Simulation summary

We ran G₀W₀@HSE06 with spin-orbit coupling on SrAgBi (space group Pnma) (start: HSE06) and found that its G0W0 class margin is 0.56 eV, its signed inversion gap at the G0W0 level (negative when bands are inverted) is -0.56 eV and its lasting inversion energy from one-shot GW is -0.56 eV.